First-principles data

Crystal & Symmetry & Functional & Average electron effective mass [m0] \\
\hline
SrLaAgSeTe2 & Cmcm, no. 63 & PBEsol & 0.79 \\